Calculated properties

formula  symmetry  case  functional  remark  γ_surf [J m⁻²]
CrSi  P213  (001) surface, 11.4 Å film  PBEsol  doubtful  2.53
KAgTe  P4/nmm  (100) surface, 9.4 Å film  PBEsol  -  0.30
CuPt-ordered In0.5Al0.5P  R3m, No. 160  (11-20) slab, 4.0 Å thick film  PBEsol+D3(BJ)  -  0.92
Al4CuIr  I422, No. 97  (100) slab, 12.1 Å thick film  vdW-DF-cx  doubtful: it includes the strain energy of another functional's geometry  1.89